{"compound": "V_O–2H complex near the o-HfO₂(100)/a-SiO₂ interface", "system": "0.3 Å deep in the o-phase HfO₂, relative to interface 1", "method": "HISS", "remark": "one site in one model; the passivant doesn't stay bonded at the defect; includes a wider rearrangement of the stack; its depth differs with its charge; the same calculation in HSE06 missed its lab check", "thermodynamic transition level (+4/+2) with respect to the valence band maximum of orthorhombic HfO₂ [eV]": 3.54}